At the PBEsol level, matlockite-type BaFI [P4/nmm, No. 129] (remark: without LO-TO splitting) shows a top optical phonon of 245 cm-1.